- h-BN, B_N–Mg_B pair, at the measured lattice, charge +3, atom: B with 3 N at 1.47 to 1.55 Å, part of the defect: r2SCAN ΔSCF (remark: such values missed their lab check, which had only other elements) B 1s initial-state CLS vs. defect-free bulk 5.04 eV